[rVV10] HfNbMoS6 (space group R3, No. 146) (remark: not the ground state): volume per atom = 20 A^3/atom
[SCAN] Co2Al2Si (space group P-3m1, No. 164) (remark: doubtful: it includes the strain energy of another functional's geometry): heat of formation = -0.5 eV/atom
[r²SCAN] MoZrTi2O8 (space group P422, No. 89), at a pressure of 3 GPa: net magnetic moment μ = 0.2 μ_B/atom
[r²SCAN] CdMg2Zn2SeTe4 (space group Cm, No. 8): average Cd-site bond length (4 nearest neighbors) = 2.795 Å